With DFT (r2SCAN), we obtain for the oxygen vacancy with an added fluorine atom near the interface of orthorhombic Hf0.5Zr0.5O2(100) deposited on amorphous SiO2 (5.7 Å deep in a-SiO2, measured from interface 1) (remark: one site in one model; one charge is only metastable; the same calculation in HSE06 missed its lab check) a defect charge transition energy (0/-1) above the valence band edge of orthorhombic Hf0.5Zr0.5O2 of 4.51 eV.

With hybrid DFT (HSE06), we obtain for a missing oxygen atom near the interface of o-Hf0.5Zr0.5O2(100) on a-Al2O3 (layer: amorphous Al2O3, distance from interface 2: 1.9 Å, bonded atoms: 3 Al) (remark: one site in one model; not converged with the cell's size; a lower structure may be missing; this method missed its lab check) a defect charge transition energy (+2/0) above the valence band edge of orthorhombic Hf0.5Zr0.5O2 of 3.84 eV, a (+2/0) CTL below the CBM of orthorhombic Hf0.5Zr0.5O2 of 1.73 eV, a trap energy ET − EV for the +2/0 transition, with respect to the a-Al2O3 valence band of 3.43 eV and a trap level (+2/0) below EC of a-Al2O3 of 2.01 eV.